Calculated properties

| Compound | Space group | Case | Functional | Longest Ni bond length in the first coordination shell [Å] | Relative change in volume ΔV/V_0 [%] |
|---|---|---|---|---|---|
| orthorhombic V5Ni | Cmmm, No. 65 | at 4.5 GPa | DFT (r2SCAN) | 2.977 | -2.100 |